Formula & Space group & System & Functional & Remark & Result \\
\hline
Lu-doped monoclinic ZrO$_{2}$ (P21/c) with Lu on 12.5% of cation sites and charge-compensating vacancies on 3.12% of O sites & - & zero stress, one Zr$_{28}$Lu$_{4}$O$_{62}$ special quasirandom structure (SQS) & HSE & not checked against measurements & calculated band gap (counting any defect levels) 4.97 eV \\
yttrium-doped wurtzite Al$_{0.83}$Sc$_{0.17}$N (4.17% of cation sites) & - & stress-free, single Al$_{38}$Sc$_{8}$Y$_{2}$N$_{48}$ special quasirandom structure, lowest-barrier path found without constraints for polarization reversal in 48 formula units & HSE06 on r²SCAN+rVV10 geometries & - & calculated band gap (at the transition state) 4.35 eV \\
methylated a-SiO$_{2}$ representing SiOCH, with surface densities of 2.8 nm⁻² for Si-CH$_{3}$ and 1.4 nm⁻² for OH & - & reaction O-[C3H9Si]* + Si2Cl6 → O-Si(SiCl3)Cl2* + [C3H9Si]Cl at a full inhibitor layer of (dimethylamino)trimethylsilane (bound by SiMe3(NMe2) + H* → SiC3H9* + C2H7N; 0.7 per nm²), supercell area 1.45 nm², p$_{gas}$ = 10 Pa & transition-state theory on optB88-vdW//r²SCAN+rVV10 & not checked against measurements; an unconfirmed saddle; one patch of a glass that a learned potential made; the slab may have a lower form; with estimated vibrations & log10 of the rate constant of the reaction from the adsorbed state in s⁻¹ (400 °C) -6.1 \\
amorphous In-Ga-Zn-O (In:Ga:Zn = 2:1:1) & - & O atom (bonded to 2 In, 1 Ga and 1 Zn; to 1 In, 1 Ga and 1 Zn without the defect; 2.54 Å from the defect) at an O vacancy holding one H (charge -1; as H on metal; the missing O was bonded to 1 In, 1 Ga and 1 Zn; nearest metals In at 2.2 Å, In at 2.6 Å, Ga at 3.3 Å, Zn at 3.6 Å and Ga at 3.8 Å) & LAK on r²SCAN geometries & such values missed their lab check; a learned potential made the glass; it may ionize in a larger cell; metals trap two of the electrons, and in HSE06 such forms are almost never as stable as charge +1; includes a lasting rearrangement of the glass & quadrupole coupling C_Q of ¹⁷O -3.26 MHz \\
wurtzite GaN(0001) sandwiched between short-circuited B-terminated TiB$_{2}$(0001) electrodes & - & 8 cation planes thick, AlB2-type TiB2 strained to fit the film, abrupt single-domain model, at the interface that the polarization points away from & r²SCAN+rVV10 & not checked against measurements; the electrode is strained by up to 5.2% & distance from the film's outermost cations to the electrode's first plane 2.47 Å; buckling of the electrode's first plane 0.46 Å; Bader charge of the nearer half of the electrode 6.11 e/nm²; mean Bader charge of the film's outermost N -1.74 e; greatest height of the film's N beyond its outermost cations 0.66 Å \\
a-GaZnO (Ga:Zn = 5:1) & - & Zn atom (bonded to 4 O at 1.91 to 2.04 Å), defect-free, melt-quenched sample 1 & r²SCAN with semicore states & such values missed their lab check; a learned potential made the glass & quadrupole coupling C_Q of ⁶⁷Zn 17.0 MHz \\
gas-phase dissociative ionization e⁻ + GeMe2I → GeMe2⁺ + I + 2 e⁻ & - & - & B2GP-PLYP-D3(BJ)//ωB97X-D3(BJ) & not checked against measurements & thermochemical threshold energy at 0 K 9.78 eV \\
tetragonal-phase (P4mm) BaTiO$_{3}$(001) with RuO$_{2}$-terminated SrRuO$_{3}$(001) top and bottom contacts shorted together & - & 17 cation planes thick, ending in BaO, cubic perovskite SrRuO3 strained to fit the film, abrupt single-domain model, with Pb in place of all the outermost cations at its top interface & RPBE on r²SCAN+rVV10 geometries & not checked against measurements & energy difference between the polarities (polarized up minus down) 0.04 J/m² \\
4H-SiC & - & point defect Ge$_\text{C}$, 4H phase, h site of the C sublattice, +2 charge state, spin moment 2 μ$_{B}$ & HSE & its small supercell probably lowers the symmetry; rough, as its electronic state depends on the k-points & distance from Ge to Si (the nearest Si) 2.18 Å; distance from Ge to Si (the 2nd nearest Si) 2.23 Å; distance from Ge to Si (the 3rd nearest Si) 2.24 Å; distance from Ge to Si (the 4th nearest Si) 2.28 Å \\
HI adsorbed on β-Si3N4(0001) with 6.0 NH2 and 6.0 NH per nm² & - & coverage 0.67 per nm², intact & ωB97M-V//r²SCAN+rVV10 & not checked against measurements; at best metastable, as a reacted form is lower in r2SCAN+rVV10 & adsorption energy (negative if bound) -0.27 eV \\
cuprite Cu$_{2}$O & - & point defect Ge$_\text{Cu}$, chemical potentials referenced to the elemental phases & HSE & not checked against measurements & formation energy with Fermi level in mid gap 1.43 eV; most stable charge with Fermi level in mid gap 1 e; formation energy with Fermi level at valence band top (charge +1) 0.41 eV; formation energy with Fermi level at valence band top (charge -1) 3.22 eV \\
zinc-blende BAs & - & point defect Li$_\text{i}$, charge state +1, free-carrier scattering neglected, defect concentration 1 × 10²⁰ cm⁻³, T = 300 K, RTA & HSE06 (partly with r²SCAN force constants) + T-matrix and Boltzmann transport & the same calculation in r2SCAN missed its lab check on dopants that give free carriers & phonon frequency (below which 50% of the heat is carried) 4.3 THz; phonon mean free path (below which 50% of the heat is carried) 430 nm \\
single Al atom on freestanding monolayer h-BN with one N vacancy & - & adsorbed state reached from the upper face, periodic substrate layer of 71 atoms & r²SCAN+rVV10 & - & highest filled level relative to the vacuum (on the atom's side) -4.36 eV; lowest empty level relative to the vacuum (on the atom's side) -2.59 eV \\
LaZnSn & P63/mmc & r2SCAN structure & r²SCAN + spin-orbit coupling + Boltzmann transport with a constant mean free path & not checked against measurements & transverse orbital magnetoresistance Δρ/ρ (averaged over three axes, with field times mean free path at 100 T nm) 2.9 %; transverse orbital magnetoresistance Δρ/ρ (averaged over three axes, with field times mean free path at 1000 T nm) 88 %; longitudinal orbital magnetoresistance Δρ/ρ (averaged over three axes, with field times mean free path at 100 T nm) 0.19 %; longitudinal orbital magnetoresistance Δρ/ρ (averaged over three axes, with field times mean free path at 1000 T nm) 5.3 % \\
amorphous Al$_{2}$O$_{3}$ sandwiched between TiN(001) electrodes with 5.2 additional O atoms/nm² & - & O atom (bonded to 2 Al at 1.83 to 1.89 Å and 1 La at 2.39 Å; bonded to the added La; 4.2 Å into the amorphous Al2O3 from the electrode's outer plane) at La on Al's site (3.6 Å into the amorphous Al2O3 from the electrode's outer plane) in a stack & r²SCAN & one small model of the interface; the stack has a lower, rebuilt form; includes a wider rearrangement of the stack; atoms move off their sites & Bader charge of O (ground state) -1.60 e; gain of electrons on the atom with a core hole (in the bands within about 1 eV of the Fermi level) 0.00 \\
alpha-GeTe & R3m & point defect F$_\text{Te}$ & r²SCAN+rVV10 with HSE06 band edges & this method missed its lab check & highest stable charge 1 e; lowest stable charge -1 e \\